{"compound": "Co2Ge6Ir3RhSr3", "space_group": "F222", "method": "MS-PBEl", "remark": "doubtful: it includes the strain energy of another functional's geometry", "formation energy referenced to the I-4m2 phases of SrRhIrGe2 and SrCoIrGe2 [meV/atom]": -1.639}